First-principles data

LAK on r2SCAN geometries run on amorphous In-Ga-Zn oxide (In:Ga:Zn = 2:1:1), In atom (bonded to 6 O; to 5 O without the defect; 3.48 Å from the defect) at interstitial H (charge -1; as H on metal; nearest metals In at 1.8 Å, In at 2.3 Å, Zn at 2.4 Å, Zn at 3.0 Å and Zn at 3.1 Å) (remark: such values missed their lab check, which had only other elements; a learned potential made the glass; usually not the lowest form at this charge; the sign means little, as η is near 1) finished: quadrupole coupling C_Q of ¹¹⁵In = 120 MHz
r²SCAN run on quartz (silicon(IV) oxide) (P3₂21), iron in an interstitial position, net magnetization 3 μB (q = +1), 4 μB (q = 0), metastable geometry for q = 0 (remark: the carrier changes its orbital on the way; such barriers missed their lab check, and real ones can be far lower) finished: classical capture barrier from the configuration-coordinate curves (hole capture at charge 0) = 2.09 eV
r²SCAN run on Σ35 (513)[11-2] symmetric tilt grain boundary in bcc Mo (remark: not checked against measurements) finished: work of separation = 4.44 J/m²
r2SCAN with half a core hole run on amorphous 3:1:2 indium-gallium-zinc oxide, O atom (of a hydroxyl; neighbours In at 2.21 Å (which has 6 O), In at 2.21 Å (5 O), In at 2.21 Å (6 O); H at 0.999 Å; 1.0 Å from the defect) at interstitial H (charge +1; as a hydroxyl; nearest metals Ga at 2.4 Å, In at 2.6 Å, In at 2.6 Å, Zn at 2.7 Å and In at 2.8 Å), 1 eV broadening, energies calibrated against the measured ZnO peak (remark: such values missed their lab check; a learned potential made the glass) finished: onset of the O K-edge absorption (where the cross-section reaches 0.25 Mb) = 533.09 eV, centroid of the O K-edge absorption (over 528 to 548 eV) = 540.17 eV, peak energy of the O K-edge absorption (1st of 2 peaks) = 535.0 eV, peak energy of the O K-edge absorption (2nd of 2 peaks) = 540.8 eV
r²SCAN run on wurtzite AlN doped with 6.25% B on the cation sites, stress-free, one Al₄₅B₃N₄₈ SQS, homogeneous ferroelectric reversal along the path through the layered-hexagonal nonpolar reference (remark: the same calculation in r2SCAN+rVV10 missed its lab check; real films switch at far lower fields) finished: intrinsic coercive field from the path's steepest slope (forward) = 34.2 MV/cm, intrinsic coercive field from the path's steepest slope (backward) = 34.2 MV/cm
r²SCAN run on O vacancy near the interface of Hf₀.₅Zr₀.₅O₂/SiO₂ on the Si(001) substrate, 0.9 Å into the amorphous SiO2 from interface 2, the first interface of SiO2 with Hf0.5Zr0.5O2, total charge +1, reaction: H in the O vacancy → the vacancy + H on a nearby anion (remark: one path at one site in one model; only H's modes are counted, with one too many at the saddle; not checked against measurements) finished: zero-point correction to the forward barrier (with hydrogen) = 0.041 eV, zero-point correction to the forward barrier (with deuterium) = 0.029 eV, zero-point correction to the reverse barrier (with hydrogen) = -0.027 eV, zero-point correction to the reverse barrier (with deuterium) = -0.019 eV, zero-point correction to the reaction energy (with hydrogen) = 0.068 eV, zero-point correction to the reaction energy (with deuterium) = 0.048 eV
PBEsol on r2SCAN+rVV10 geometries run on 8-formula-unit SrHfO₃ perovskite supercell with 4 Ca substituted for Sr, unstressed Pm structure, one quasi-random configuration, a ≤ b ≤ c in pseudocubic notation (remark: not checked against measurements) finished: mean Born effective charge of Sr along a = 2.43 e, mean Born effective charge of Sr along b = 2.54 e, mean Born effective charge of Sr along c = 2.44 e, mean Born effective charge of Ca along a = 2.42 e, mean Born effective charge of Ca along b = 2.40 e, mean Born effective charge of Ca along c = 2.59 e
B2GP-PLYP-D3(BJ)//ωB97X-D3(BJ) run on the gas-phase dissociative electron attachment e⁻ + AsO(OH) → AsO⁻ + OH (remark: not checked against measurements) finished: thermochemical threshold energy at 0 K = 2.65 eV